Within r²SCAN, the neutral V_N defect (site 3 of 4) in Sn3Ge2SiN8 in R3m (56-atom cell) (remark: doubtful: the moment doesn't fit the electron count, so bands are partly filled on this k-mesh) is found to have a calculated largest gap near EF of 0.747 eV and a calculated highest occupied to lowest unoccupied eigenvalue gap of 0.000 eV.
The neutral v_O defect in K2H2VOF5 in C2/c (44-atom cell) was studied in r²SCAN+D3(BJ), where its total magnetization of the cell equals 8 μB and its largest on-site spin moment equals 1.619 μB.
A (11-20)-oriented surface of HgSnBi2 in R-3m (6.6 Å film) was studied in r²SCAN, where its surface energy equals 0.39 J/m^2.
Within BLYP, a (010)-oriented surface of Au4Cu5Zn in C2/m (7.7 Å film) is found to have an electronic DOS in a window of about ±0.2 eV centered on the Fermi energy of 0.302 states/eV per atom.
Within HSE, the neutral Sb_i defect in RbSbTe2 in R3m (28-atom cell, from the pure elements) (remark: doubtful: it includes the strain energy of another functional's geometry) is found to have a ΔEf of 2.41 eV.
A (010)-oriented surface of alpha-PbO2 in Pbcn (8.9 Å film) was studied in HSE12s, where its VBM depth below vacuum equals 8.79 eV.
Within LDA, a neutral F interstitial in In4GaN5 in R3m (30-atom cell) is found to have a total magnetization of the cell of 1.009 μB and a largest on-site spin moment of 0.861 μB.
The Ag_Co defect (next to 8 Fe and 4 Pt) in Fe6Co3Pt4Ni3 in Cmmm (1 in 6) was studied in HSE (remark: doubtful: the cells may differ in a second way, such as a distortion that only some of them made, so their differences needn't come from the stated change), where its ΔE_sub equals 1.13 eV.
Within HSE, the (100) surface of Pd2PtSn2 in Cmc21 (6.5 Å film) (remark: doubtful: it includes the strain energy of another functional's geometry) is found to have a surface energy of 1.18 J/m^2.
Within HSEsol, the Ga_V defect in HfVS4 in P-3m1 (1 in 6) is found to have a total magnetization of the cell of 4 μB and a largest on-site spin moment of 1.152 μB.
cubic perovskite RbNiF3 was studied in HSE, where its calculated largest gap near EF equals 6.139 eV, its calculated highest occupied to lowest unoccupied eigenvalue gap equals 6.139 eV and its largest on-site spin moment equals 1.794 μB.
The neutral H_i defect in Li2TiN2 in P-3m1 (45-atom cell) was studied in mBJ, where its total magnetization of the cell equals 1 μB and its largest on-site spin moment equals 0.321 μB.
Within r²SCAN+rVV10, the Sn_Al defect in SrNiAl2 in Cmcm (1 in 16) is found to have a ΔE_sub of -0.22 eV.
Within WC, Hf3Mn2Fe in P4/mmm is found to have an electronic DOS in a window of about ±0.2 eV centered on the Fermi energy of 0.828 states/eV per atom, a spin polarization ratio near the Fermi energy of -58.73 % and a largest on-site spin moment of 0.833 μB.
Within GGA-PBEsol, a (11-20)-oriented surface of Zr2Ni3CuGa2 in P3m1 (4.1 Å film) is found to have an electronic DOS in a window of about ±0.2 eV centered on the Fermi energy of 0.836 states/eV per atom.
The Li_Mg defect (next to 2 Ca and 10 Mg) in CaMg14Hf in P-6m2 (1 in 28) was studied in HSE (remark: doubtful: it includes the strain energy of another functional's geometry), where its ΔE_sub equals -0.02 eV.